DFT-r2SCAN predicts that RbFeCl₃ (P6₃/mmc, No. 194) (biaxially strained by -2% in the (0001) plane) has a strain perpendicular to the (0001) plane of 0.834 %.
GW (G0W0@PBE) gives Ge₃SiO₈ (Immm, No. 71) (uniaxial [100] strain of -3.6%) a calculated energy gap of 4.6 eV.
DFT-PBEsol predicts that HfTiSi₂ (Pmmm, No. 47) (remark: without LO-TO splitting) has a highest-frequency Γ mode without LO–TO splitting of 360 1/cm.
DFT-r2SCAN gives Ag2CuSn (Pmn21) a unit-cell edge length a of 4.634 Å, a lattice constant b of 5.006 Å, a lattice constant c of 5.969 Å, a ρ_calc of 9.547 g cm⁻³ and an average nearest-neighbor distance of 2.827 Å.